Simulation summary

Crystal; Space group; System; Theory; Result; measured
CaLaNi2S6; Fm-3m; -; DFT-r2SCAN; mean density of states in a window of roughly ±0.2 eV centred on E_F 0.576 states/eV per atom; -
cobaltous iodide (CoI₂); P3̄m1; -; rev-vdW-DF2; compression modulus 30 GPa; -
SiTeO₄; Cmmm; -; HSE06@PBE; theoretical minimum direct energy gap 1.890 eV; -
VTaO₅; Pm; -; DFT-PBEsol; "minimum first-shell coordination distance d_min of O 1.670 Å; longest O–neighbour distance in the first coordination sphere 2.151 Å"; -
Pb4SSeTe2; R3m; +2% biaxial strain in the (0001) plane; mBJ; m_h* (harmonic average over directions) 0.135 m_0; -
ordered Ta₀.₄Nb₀.₆N; Cm; ε_biax = -2% in the (001) plane; DFT-PBE; "length of lattice vector a 12.39 Å; b lattice parameter 2.898 Å; cell parameter along the c axis 5.953 Å; volumetric mass density 11.09 g cm⁻³; mean nearest-neighbor separation 2.193 Å; minimum first-shell coordination distance d_min of Nb 2.195 Å"; -
W₃Ti₂HfN₆; P3m1; -; DFT-r2SCAN; "length of lattice vector a 2.890 Å; cell parameter along the c axis 16.96 Å; volumetric mass density 12.31 g cm⁻³; mean nearest-neighbor separation 2.174 Å; minimum first-shell coordination distance d_min of W 2.191 Å; longest W–neighbour distance in the first coordination sphere 2.211 Å"; -
rutile NiF2; P42/mnm; -; PBE+U; theoretical band gap E_g 5.39 eV; band gap = 9.0 eV